DFT results

Compound & Symmetry & Method & Remark & Formation energy [eV/atom] \\
\hline
monoclinic LaPrAg₂O₅ & No. 8 & GGA-PBEsol & - & -2.03 \\
rhombohedral Zr₁₂AlGaO₂ & No. 148 & LDA & doubtful: it includes the strain energy of another functional's geometry & -0.88 \\
triclinic RuAgO₄ & No. 2 & r2SCAN+D3(BJ)-ATM & doubtful: it includes the strain energy of another functional's geometry & -0.62 \\
CoNi2Sb & P4/mmm & r2SCAN+rVV10 & - & 0.02 \\
Sn4GeC3 & Cm & PET-OMAD-S (machine-learned potential) & - & 0.71 \\
tetragonal La₂Pt₄Al₃Sn & No. 115 & LAK & doubtful: it includes the strain energy of another functional's geometry & -1.15 \\
MoWFe6Si4 & I4/mmm & MS2 & doubtful: it includes the strain energy of another functional's geometry & -0.21 \\
orthorhombic Au₆Ag₅Cu & No. 71 & LDA & doubtful: it includes the strain energy of another functional's geometry & -0.01 \\